r2SCAN gives a Nb_Cd center in wurtzite CdSe [P63mc] (doped with 25% niobium) (remark: doubtful: the moment doesn't fit the electron count, so bands are partly filled on this k-mesh) a net spin magnetic moment per cell of 2.392 Bohr magnetons and a largest atomic spin magnetic moment of 1.640 Bohr magnetons.
PBEsol predicts that rhombohedral RbAgF2 [R-3m] has a formation enthalpy of -1.8 eV per atom.
MS1 gives the (110) facet of monoclinic Ge2SnTe4 [C2/m] (thickness t = 15.5 Å) a DOS near EF (about ±0.2 eV) of 0.316 states/eV per atom.
r2SCAN gives a Zn_Cu center in trigonal BaMgCu2Si2 [P-3m1] (doped with 5.56% zinc) an a of 4.193 Å, a lattice parameter c of 7.724 Å, a ⟨dNN⟩ (dopant site, 7-fold coordination) of 2.672 Å and a change in cell volume per atom of 0.330 %.
PET-OMAD-S (machine-learned potential) predicts that a Ga_Sb center in tetragonal ScPd6Sb [P4/mmm] (site fraction 1/4) has a substitution energy E_sub of -0.3 eV.
HSE03 predicts that the (11-20) facet of rhombohedral MgCd4Se2Te3 [R3m] (thickness t = 4.5 Å) has a VBM depth below vacuum of 6.1 eV.
HSE06 predicts that the (0001) facet of rhombohedral TiMo4 [R-3m] (thickness t = 4.5 Å) (remark: doubtful: it includes the strain energy of another functional's geometry) has an E_surf of 3.1 J m⁻².
PBEsol predicts that tetragonal NbAu2Ag [P4/mmm] has a calculated energy band gap of 0.0 eV.
r2SCAN predicts that the (001) facet of tetragonal ScAu4 [I4/m] (thickness t = 4.0 Å) has a DOS near EF (about ±0.2 eV) of 0.505 states/eV per atom.
r2SCAN gives the (010) surface of MnPt5Ni6 [Cmmm] (16.8 Å film) (remark: doubtful) an E_surf of 2.1 J m⁻².
r2SCAN gives a (11-20) film of VO (around 9 angstroms thick, outermost oxygen swapped out for sulfur) a calculated energy band gap of 0.0 eV.
SevenNet-l3i5 (machine-learned potential) predicts that the (101) facet of tetragonal Sr2PdIn2Sn4 [I4/mmm] (thickness t = 22.7 Å) has an E_surf of 0.5 J m⁻².